First-principles data

According to r²SCAN, Sc6Sb2TeSe3 (C2/m) has an optical absorption per unit volume of a small spherical particle in water between 400 and 700 nm of 17 μm²/μm³ and an optical absorption per unit volume of a small spherical particle in water between 700 and 1350 nm of 13 μm²/μm³.

According to r²SCAN, B1 Fe1 Nb1 (Pnma) has a (ρλ)_max (worst transport axis) of 34.5 ×10⁻¹⁶ Ω m² and a degree of transport spin polarisation of -27 %.